PBE run on cubic CsPbF3 [Pm-3m] (remark: doubtful: it includes the strain energy of another functional's geometry) finished: E_form = -2.49 eV per atom
PBEsol run on MgZn2O3 [P3m1, #156], -1% strain applied along the [1-100] axis finished: volume per atom = 11.8 A^3/atom
PET-MAD-S 1.6 (machine-learned potential) run on Al3PAsSb [P3m1, #156] finished: frequency of the lowest Γ-point optical mode (negative values denote imaginary frequencies) = 58.45 cm-1
LDA run on GeSe2 (germanium(IV) selenide), isolated sheet finished: work function φ = 5.69 eV
LAK run on Ca2BiTaO6 [P4/mmm, #123] finished: electronic DOS in a window of about ±0.2 eV centered on the Fermi energy = 0.091 states/eV per atom
PBEsol run on ordered CdS0.8Se0.2 [R3m, #160], (10-10)-plane biaxial strain: -0.8% finished: length of lattice vector c = 50.58 Å, density = 5.053 g/cm3, avg. NN distance rNN = 2.528 Å, shortest Se–neighbor distance in the first coordination shell = 2.596 Å, distance from Se to its farthest first-shell neighbor = 2.624 Å, (10-10) out-of-plane strain = 0.901 %
SevenNet-l3i5 (machine-learned potential) run on YTaO4 (yttrium orthotantalate) [P-4m2, #115] (remark: without LO-TO splitting) finished: maximum zone-center phonon frequency (no LO-TO splitting) = 653 cm-1 [experiment: YTaO4 (M fergusonite (monoclinic)): highest zone-centre phonon 825 cm⁻¹ (Raman-active modes only, Raman spectroscopy)]
PBEsol run on In4GaAlN6 [Cm, #8] finished: density = 6.405 g/cm3, avg. NN distance rNN = 2.043 Å, unit-cell parameter a = 14.88 Å, lattice parameter b = 3.383 Å, length of lattice vector c = 6.769 Å, lattice angle β of the conventional cell = 103.1 deg
PBE run on Mg3SSeTe [P3m1, #156], P = 1 GPa finished: directionally averaged hole effective mass (harmonic mean) = 0.467 m₀
MACE-MPA-0 (machine-learned potential) run on Li2PbTa2O7 [I4/mmm, #139] finished: GH = 69.26 GPa, Young's modulus (Voigt–Reuss–Hill average) = 172.8 GPa, elastic stiffness constant C11 = 282.4 GPa, elastic stiffness constant C12 = 104.2 GPa, elastic stiffness constant C13 = 72.43 GPa, elastic stiffness constant C33 = 105.6 GPa
PBE run on AgAl [R-3m, #166] finished: volume per atom = 16.9 A^3/atom
r2SCAN run on HfZr3O8 [Pmm2] finished: unit-cell parameter a = 3.593 Å, lattice parameter b = 7.184 Å, length of lattice vector c = 5.212 Å, density = 7.160 g/cm3, avg. NN distance rNN = 2.068 Å, shortest Hf–neighbor distance in the first coordination shell = 2.058 Å
r2SCAN run on Bi3SbTe6, isolated sheet, in-plane strain: +0.8%, biaxial finished: CBM depth below vacuum = 4.48 eV
PBE run on In3GaAlSb5 [P1], Cm order with 42% unlike pairs finished: ΔE relative to the Cm ordered structure (37% unlike pairs) = -1.338 meV/atom
PBE+D3(BJ) run on LiAsF4 [C2/m] finished: density = 3.327 g/cm3, avg. NN distance rNN = 2.058 Å, unit-cell parameter a = 8.880 Å, lattice parameter b = 3.292 Å, length of lattice vector c = 5.522 Å, lattice angle β of the conventional cell = 102.6 deg
PBEsol run on PdNiGe2 [P21/c, #14] (remark: doubtful: it includes the strain energy of another functional's geometry) finished: E_form = -0.40 eV per atom